formula & space group & theory & remark & calculated band gap [eV] \\
\hline
FeRuPt14 & Amm2 & DFT-HSE06 & - & 0.00 \\
tetragonal gallium monoxide & No. 92 & DFT-HSE06 & - & 4.86 \\
FrDyCdSe3 & Cmcm & DFT-HSE06 & 4f levels left out & 2.96 \\
monoclinic NpNaRb$_2$O$_4$ & No. 10 & DFT-r2SCAN & - & 1.25 \\
RaMnOsO6 & C2 & DFT-HSE06 & - & 1.58 \\
Mg3Ni2 & R-3 & DFT-r2SCAN & - & 0.00 \\
K3Y2PaS6 & C2/m & DFT-HSE06 & - & 0.00 \\
orthorhombic CaP$_3$O$_9$ & No. 20 & DFT-HSE06 & - & 0.89 \\